Calculated properties

PBEsol predicts that O at the Σ7 (111) twist grain boundary in fcc Cu (0.86 solute atoms per nm²) (remark: the same calculation in r2SCAN missed its lab check) has a most negative segregation energy among the sites, from the most stable site in bulk Cu (negative = attractive) of -0.81 eV.